First-principles data

Q: What does rev-vdW-DF2 give for an ordered monolayer of the thiol C7H8S (R-SH → RS* + H*, R = benzyl, H* on a surface anion) on adsorbate-free anatase TiO2(101) (3.45 molecules/nm², 2 per cell) (remark: not checked against measurements; protons moved, so the layer isn't quite the equation's product)?
A: The reaction energy per molecule relative to the uncoated surface and gas-phase molecules (negative = favorable) is -1.15 eV and the grafting energy per unit area from the vapour onto the ungrafted surface (negative = favourable) is -4.0 eV/nm².

Task: estimate the BEEF-vdW on rev-vdW-DF2 geometries result for an ordered monolayer of the aminosilane C14H16F17NSi (O-H* + R-SiMe2(NMe2) → O-SiMe2R* + HNMe2, R = 1H,1H,2H,2H-perfluorodecyl) on hydroxylated rutile SnO2(110), with 4.7 terminal OH and 4.7 bridging OH per nm² (3.11 molecules/nm², 2 per cell) (remark: not checked against measurements; sensitive to the slab's thickness).
Answer: reaction energy per molecule relative to the uncoated surface and gas-phase molecules (negative = favorable) -0.74 eV

Q: What does BEEF-vdW on rev-vdW-DF2 geometries give for an ordered monolayer of the phosphonic acid C11H23O3P (R-PO(OH)2 → RPO3H* + H*, R = undec-10-enyl, H* on a surface anion) on bare (10-10) surface of GaN (3.04 molecules/nm², 1 per cell) (remark: not checked against measurements; protons moved, so the layer isn't quite the equation's product)?
A: The reaction energy per molecule relative to the uncoated surface and gas-phase molecules (negative = favorable) is -5.39 eV.

Q: What does rev-vdW-DF2 give for an ordered monolayer of the alkyne C8H6 (Ge-H* + R-C≡CH → Ge-CH=CHR*, R = phenyl) on H-terminated Ge(111) (one H per surface Ge atom) (4.81 molecules/nm², 2 per cell) (remark: not checked against measurements)?
A: The reaction energy per molecule relative to the uncoated surface and gas-phase molecules (negative = favorable) is -2.21 eV and the grafting energy per unit area from the vapour onto the ungrafted surface (negative = favourable) is -10.7 eV/nm².

Q: What does BEEF-vdW on rev-vdW-DF2 geometries give for an ordered monolayer of the aminosilane C22H49NSi (O-H* + R-SiMe2(NMe2) → O-SiMe2R* + HNMe2, R = octadecyl) on Si(111), with one OH on each top Si atom (2.23 molecules/nm², 2 per cell) (remark: not checked against measurements)?
A: The reaction energy per molecule relative to the uncoated surface and gas-phase molecules (negative = favorable) is -1.72 eV.

Q: What does rev-vdW-DF2 give for an ordered monolayer of the thiol C10H5F17S (R-SH → RS* + H*, R = 1H,1H,2H,2H-perfluorodecyl, H* on a surface anion) on clean hexagonal La2O3(0001) (2.99 molecules/nm², 2 per cell) (remark: not checked against measurements; includes a rearrangement of the surface)?
A: The reaction energy per molecule relative to the uncoated surface and gas-phase molecules (negative = favorable) is -1.68 eV and the grafting energy per unit area from the vapour onto the ungrafted surface (negative = favourable) is -5.0 eV/nm².

Task: estimate the BEEF-vdW on rev-vdW-DF2 geometries result for an ordered monolayer of the alcohol C10H5F17O (R-OH → RO* + ½ H2, R = 1H,1H,2H,2H-perfluorodecyl) on pristine Al(111) (2.9 molecules/nm², 1 per cell) (remark: not checked against measurements; a thicker slab binds a little more weakly).
Answer: reaction energy per molecule relative to the uncoated surface and gas-phase molecules (negative = favorable) -1.69 eV

Task: estimate the BEEF-vdW on rev-vdW-DF2 geometries result for an ordered monolayer of C6H6O (R-OH → RO* + H*, R = phenyl, H* on a surface anion) on bare MgO(100) (3.25 molecules per nm², 2 per cell) (remark: not checked against measurements; protons moved, so the layer isn't quite the equation's product).
Answer: reaction energy per molecule relative to the uncoated surface and gas-phase molecules (negative = favorable) -0.87 eV

Q: What does BEEF-vdW on rev-vdW-DF2 geometries give for an ordered monolayer of the thiol C6H6S (R-SH → RS* + H*, R = phenyl, H* on a surface anion) on bare (10-10) surface of AlN (3.24 molecules/nm², 1 per cell) (remark: not checked against measurements)?
A: The reaction energy per molecule relative to the uncoated surface and gas-phase molecules (negative = favorable) is -3.03 eV.

Task: estimate the optB88-vdW on rev-vdW-DF2 geometries result for an ordered monolayer of the alkyne C6H10 (R-C≡CH → RCC* + ½ H2, R = butyl) on bare Au(111) (4.58 molecules per nm², 1 per cell) (remark: not checked against measurements; without the herringbone reconstruction).
Answer: reaction energy per molecule relative to the uncoated surface and gas-phase molecules (negative = favorable) -0.14 eV

Task: estimate the BEEF-vdW on rev-vdW-DF2 geometries result for an ordered monolayer of the carboxylic acid C19H38O2 (R-COOH → RCOO* + ½ H2, R = octadecyl) on bare Cu(110) (4.46 molecules per nm², 2 per cell) (remark: not checked against measurements; a thicker slab binds a little more weakly).
Answer: reaction energy per molecule relative to the uncoated surface and gas-phase molecules (negative = favorable) -2.18 eV

Q: What does BEEF-vdW on rev-vdW-DF2 geometries give for an ordered monolayer of the aminosilane C14H16F17NSi (O-H* + R-SiMe2(NMe2) → O-SiMe2R* + HNMe2, R = 1H,1H,2H,2H-perfluorodecyl) on hydroxylated α-Al2O3(1-102), with 4.1 terminal OH and 4.1 bridging OH per nm² (2.74 molecules per nm², 2 per cell) (remark: not checked against measurements)?
A: The reaction energy per molecule relative to the uncoated surface and gas-phase molecules (negative = favorable) is -1.43 eV.